## In₂RuCe (Cmcm, #63)
DFT (r2SCAN) results
formation energy: -0.58 eV/atom